Simulation summary

With DFT-PBEsol, we obtain for γ-TiAl in P4/mmm an average volume per atom of 15.8 Å³/atom.
With MACE-MPA-0 (machine-learned potential), we obtain for SnGeSeTe in R3m an elastic stiffness constant C44 of 15.94 GPa, a polycrystalline Poisson's ratio ν (Hill average) of 0.294, a polycrystalline longitudinal sound velocity of 2.838 km/s, an isotropic aggregate VS of 1.534 km/s and an elastic Debye temperature θD of 166.6 K.
With r2SCAN+D4, we obtain for Al3B5N8 in P3m1 (at 2 GPa) an electronic density of states near the Fermi level (within about 0.4 eV) of 0.165 states/eV per atom.
With DFT (LDA), we obtain for In2Ga2Se3Te in P3m1 (remark: doubtful: it includes the strain energy of another functional's geometry) a formation energy from the elements of -0.43 eV atom⁻¹.